First-principles data

Compound & Symmetry & Functional & Formation energy [eV per atom] \\
\hline
PdRu2O4 & Pmn2_1 & r²SCAN & -0.79 \\
SnV2O5 & C2/c & r2SCAN+U+rVV10 & -2.29 \\